| Crystal | Symmetry | System | Theory | Magnetic moment per atom [μB per atom] |
|---|---|---|---|---|
| hcp Ni | P63/mmc | (0001) surface, 12.3 Å film | DFT-PBEsol | 0.64 |
| CoAg | R-3m, no. 166 | - | WC | 0.87 |
| YMoSe3 | P3m1, no. 156 | 2D slab, 2-layer-thick film | PBE+D3(BJ) | 0.24 |
| VAg3 | Pm-3m, no. 221 | (111) slab, 7.2 Å thick film | DFT-PBE | 0.88 |
| CoC2N2S2 | C2/m, no. 12 | 2D slab, 2-layer-thick film | rVV10 | 0.14 |
| bcc elemental iron | - | (001) slab, 12.9 Å thick film | DFT-PBE | 2.36 |
| Fe2PtPd | Pmmm, no. 47 | (110) slab, 6.5 Å thick film | DFT-PBEsol | 1.72 |
| Ni3Au2 | R-3m, no. 166 | - | DFT-PBEsol | 0.32 |
| rutile vanadium(IV) oxide | P4_2/mnm, no. 136 | (100) slab, 6.9 Å thick film | DFT-r2SCAN | 0.33 |
| HfNb2VO8 | Pmmm, no. 47 | - | PBE+U | 0.18 |
| FeCo3 | - | (001) surface slab, thickness ≈ 8 Å, indexed as {111} in the underlying cubic cell | DFT (LDA) | 1.83 |
| WTiV2O8 | Pm, no. 6 | - | DFT-PBEsol | 0.26 |